First-principles data

ordered In₀.₂Ga₀.₈Sb(100) surface (I4̄, No. 82), 14.7 Å slab | DFT-PBEsol | conduction band minimum below the vacuum level 4.2 eV